First-principles data

With r2SCAN meta-GGA, we obtain for Ni<sub>6</sub>InSn (space group P-6m2, No. 187) (remark: the magnetic order is undecided) a magnetic moment of 0.1 μB/atom.